Calculated properties

crystal & space group & case & functional & remark & surface energy per unit area [J m⁻²] & experiment \\
\hline
InGa$_{2}$P$_{3}$ & #44 & (100) face, d$_{slab}$ = 7.9 Å & GGA-PBEsol & - & 0.77 & - \\
In4AlN2Sb3 & R3m & (11-20) surface, 8.3 Å film & r²SCAN+D3(BJ)-ATM & doubtful: it includes the strain energy of another functional's geometry & 0.29 & - \\
bcc Fe & - & (001) face, d$_{slab}$ = 12.7 Å & GGA-PBE & - & 2.55 & Fe (Im-3m): mean surface energy 1.95 J/m² \\
GeSiN$_{2}$O & #4 & (100) face, d$_{slab}$ = 14.4 Å & GGA-PBEsol & - & 1.72 & - \\
β-ZrSi & Cmcm & (010) surface, 14.9 Å film & WC & doubtful: it includes the strain energy of another functional's geometry & 2.16 & - \\
TaRe$_{2}$ & #139 & (110) face, d$_{slab}$ = 6.7 Å & PET-MAD-S 1.6 (machine-learned potential) & - & 2.89 & - \\
NaO$_{3}$Cl & #11 & (001) face, d$_{slab}$ = 6.2 Å & GGA-PBEsol & - & 0.10 & - \\
CuAl$_{3}$ & #164 & (10$\bar{1}$0) face, d$_{slab}$ = 7.3 Å & GGA-PBE & doubtful: it includes the strain energy of another functional's geometry & 0.65 & - \\
antifluorite Li$_{2}$S & #225 & (110) face, d$_{slab}$ = 8.1 Å & GGA-PBE & - & 0.50 & - \\
HfZrC & #31 & (100) face, d$_{slab}$ = 5.0 Å & PET-OMat-S (machine-learned potential) & - & 2.34 & - \\
wurtzite CuCl & - & (11$\bar{2}$0) face, d$_{slab}$ = 7.4 Å & RPBE & - & -0.01 & - \\
Pd & #225 & (001) face, d$_{slab}$ = 5.9 Å & GGA-PBE & - & 1.55 & Pd (fcc, Fm-3m): mean surface energy 2.1 J/m² \\
α-cristobalite GeO$_{2}$ & #92 & (001) face, d$_{slab}$ = 9.0 Å & rSCAN & doubtful: it includes the strain energy of another functional's geometry & 1.71 & - \\
Al$_{3}$Zn & #221 & (111) face, d$_{slab}$ = 11.6 Å & PET-MAD-S 1.6 (machine-learned potential) & - & 0.90 & - \\
9R-ZnS & - & (11$\bar{2}$0) face, d$_{slab}$ = 5.8 Å & PET-OMat-S (machine-learned potential) & - & 0.41 & - \\
CrAu$_{4}$ & #87 & (110) face, d$_{slab}$ = 13.8 Å & GGA-PBEsol & doubtful: it includes the strain energy of another functional's geometry & 1.36 & - \\
LaMnSi$_{2}$ & #63 & (001) face, d$_{slab}$ = 10.0 Å & LDA & doubtful: it includes the strain energy of another functional's geometry & 1.71 & - \\
Ti$_{2}$Ni$_{2}$GeSi & #31 & (100) face, d$_{slab}$ = 3.7 Å & SevenNet-l3i5 (machine-learned potential) & - & 1.70 & - \\
Ga3AlP3As & Cm & (010) surface, 7.9 Å film & GGA-PBE & - & 0.71 & - \\
InAlN2 & P3m1 & (11-20) surface, 10.0 Å film & GGA-PBE & - & 1.27 & - \\
NbSiC$_{2}$ & #160 & (11$\bar{2}$0) face, d$_{slab}$ = 9.6 Å & PET-MAD-S 1.6 (machine-learned potential) & - & 2.04 & - \\
body-centered tetragonal ZnO & - & (100) face, d$_{slab}$ = 5.5 Å & r²SCAN & - & 0.70 & - \\
CoNiGeSi & #26 & (010) face, d$_{slab}$ = 5.8 Å & LDA & doubtful: it includes the strain energy of another functional's geometry & 2.37 & - \\
LiH & Fm-3m & (001) surface, 16.1 Å film & GGA-PBE & - & 0.32 & - \\